- P hopping along Si³⁺-O-Si⁴⁺ at a Si(110)/SiO2 interface, model C (across 5: Si-O-Si 132°): r2SCAN (CP2K, relaxed) net energy change on hopping 0.201 eV, migration energy barrier 1.65 eV
- O hopping along O-Si⁴⁺-O at a thick Si(001)/SiO2 interface, model D (around 16: Si-O-Si 131° and 139°): PET-MAD (a learned potential) net energy change on hopping 0.0895 eV, migration energy barrier 0.621 eV
- Si hopping along Si⁰-Ge(for Si³⁺)-O at a Si(001)/SiO2 interface, model A (entry 1: Si-Si 2.39 Å, Si-O-Si 118°): PET-MAD (a learned potential) net energy change on hopping -0.499 eV, migration energy barrier 0.966 eV
- O hopping along Ge(for Si⁴⁺)-CH2(for O)-Si⁴⁺ in amorphous SiO2, model B (across 48: Si-O-Si 164°) at -2.1% strain: PET-MAD (a learned potential) net energy change on hopping -0.633 eV, migration energy barrier 1.43 eV
- Ge migration along the Si⁰-Si³⁺-O path at the Si(110)/SiO2 interface (model D, entry 6, Si-Si bond length 2.37 Å, Si-O-Si bond angle 125°): HSE06 net energy change on hopping 0.492 eV, migration energy barrier 1.00 eV
- C migration along the O–Si⁴⁺–O path in a-SiO2 containing an oxygen vacancy (around site 13, Si–O–Si angles 120° and 151°): r2SCAN (VASP, on a learned potential's structure) net energy change on hopping -0.361 eV, migration energy barrier 1.31 eV
- S migration along the Si⁰-Si³⁺-O path at the Si(110)/SiO2 interface (model D, entry 53, Si-Si bond length 2.31 Å, Si-O-Si bond angle 149°): PET-MAD (a learned potential) net energy change on hopping -0.344 eV, migration energy barrier 0.402 eV
- Se hopping along Si³⁺-O-Si⁴⁺ at a Si(001)/SiO2 interface, model A (across 12: Si-O-Si 140°): PET-MAD (a learned potential) net energy change on hopping 0.0764 eV, migration energy barrier 1.39 eV
- B hopping along O-Si⁴⁺-O at a thick rough Si(001)/SiO2 interface, model C (around 24: Si-O-Si 136° and 125°) at +3.0% strain with charge +1: PET-MAD (a learned potential) net energy change on hopping -0.785 eV, migration energy barrier 1.44 eV
- Si hopping along C(for Si⁰)-Si²⁺-O at a Si(110)/SiO2 interface, model D (entry 40: Si-Si 2.34 Å, Si-O-Si 140°): PET-MAD (a learned potential) net energy change on hopping -0.248 eV, migration energy barrier 1.73 eV
- S hopping along Sn(for Si¹⁺)-Te(for O)-Sn(for Si⁴⁺) at a Si(111)/SiO2 interface, model C (across 30: Si-O-Si 144°): PET-MAD (a learned potential) net energy change on hopping -0.0162 eV, migration energy barrier 0.281 eV
- O→O hop of H across Sc_Si (Sc for Si⁴⁺) in a-SiO2 (model A, strain +5.0%, site 12, θ(Si–O–Si) = 123°, 154°): HSE06 net energy change on hopping 0.573 eV, migration energy barrier 0.825 eV
- O hopping along Si⁴⁺-N(for O)-Si⁴⁺ in amorphous SiO2, model G (across 21: Si-O-Si 130°): PET-MAD (a learned potential) net energy change on hopping 0.0974 eV, migration energy barrier 0.285 eV
- Al hop via O–Si⁴⁺–O in a-SiO2 (model A, site 79, θ(Si–O–Si) = 137°, 138°, strain ε = -4.0%): HSE06 net energy change on hopping 0.115 eV, migration energy barrier 1.61 eV
- aluminum atom migrating via Si⁰–Ge–O, where germanium replaces Si³⁺, in model A of the Si(110)–SiO2 interface (entry no. 1, Si–Si distance 2.33 Å, Si–O–Si angle 125°): PET-MAD (a learned potential) net energy change on hopping 0.240 eV, migration energy barrier 0.408 eV
- Cu hop across Si-O-Si unit no. 5 (125°), along Si(IV)-O-Si(IV), in SiO2 glass (model A): PET-MAD (a learned potential) net energy change on hopping -2.01 eV, migration energy barrier 0.0616 eV
- Ga hopping along Si⁰-Si²⁺-O at a thick Si(001)/SiO2 interface, model C (entry 30: Si-Si 2.33 Å, Si-O-Si 141°): PET-MAD (a learned potential) net energy change on hopping 1.13 eV, migration energy barrier 1.76 eV
- silicon atom hopping along the O-Si⁴⁺-O linkage around site 9 (Si-O-Si bond angles of 118° and 126°) in an amorphous SiO2 network with one oxygen vacancy: PET-MAD (a learned potential) net energy change on hopping -0.773 eV, migration energy barrier 0 eV
- single Be atom moving along the O–Si⁴⁺–O linkage around site 23 (θ(Si–O–Si) = 139°, 128°) at the model B Si(110)–SiO2 interface: PET-MAD (a learned potential) net energy change on hopping -0.703 eV, migration energy barrier 0.623 eV
- P migration along Si⁰–C–O (C replacing Si³⁺) at the Si(110)/SiO2 interface under -2.0% strain (model A, entry 19, Si–Si bond length 2.37 Å, Si–O–Si bond angle 139°): PET-MAD (a learned potential) net energy change on hopping -0.00720 eV, migration energy barrier 0.564 eV
- H migration along the Si⁰–Si²⁺–CH2 pathway (CH2 in place of O) at the Si(110)/SiO2 interface (model H, entry 20, Si–Si distance 2.40 Å, Si–O–Si angle 129°) under +3.0% strain: HSE06 (CP2K, on a learned potential's structure) net energy change on hopping 0.705 eV, migration energy barrier 1.82 eV
- As hopping along Si⁰-Ge(for Si³⁺)-O at a Si(110)/SiO2 interface, model A (entry 1: Si-Si 2.33 Å, Si-O-Si 125°) with charge -1: HSE06 (CP2K, on a learned potential's structure) net energy change on hopping -0.503 eV, migration energy barrier 0.304 eV
- Li hopping along Si⁰-Si³⁺-O at a Si(111)/SiO2 interface, model E (entry 33: Si-Si 2.43 Å, Si-O-Si 131°): PET-MAD (a learned potential) net energy change on hopping 4.12 eV, migration energy barrier 4.22 eV
- O migration along the Si⁰–Si²⁺–SiH2 path (SiH2 substituting for O) at a thick Si(001)/SiO2 interface under +1.3% strain (model F, entry 52, Si–Si bond length 2.33 Å, Si–O–Si bond angle 155°): HSE06 net energy change on hopping -0.383 eV, migration energy barrier 1.55 eV